Calculated properties

| compound | case | theory | WBI of the Ge–Sn bond to the leaving group | net atomic charge of the germanium centre from intrinsic atomic orbitals [e] | partial charge on the leaving tin from intrinsic atomic orbital analysis [e] | Wiberg bond order of the Ge–O bond being formed |
|---|---|---|---|---|---|---|
| the first transition state in the aqueous oxidation of the Ge-Sn bond of GeH2(OH)-SnH3 (a cluster model of GeSn) by H2O2 | 3 further explicit waters, etchant at 1 mol/L, multistep oxidation; at this point: Ge-O forms and 2 H transfers | ωB97M-V/SMD//B3LYP-D4 | 0.93 | 0.59 | 0.49 | 0.34 |
| the transition state in the aqueous oxidation of the Ge-Sn bond of GeH2(OH)-SnH3 (a cluster model of GeSn) by peracetic acid | 3 further explicit waters, etchant at 1 mol/L, one-step oxidation; at this point: Ge-O forms, Sn-O forms, Ge-Sn breaks, O-O breaks and H transfer | ωB97M-V/SMD//B3LYP-D4 | 0.75 | 0.65 | 0.64 | 0.37 |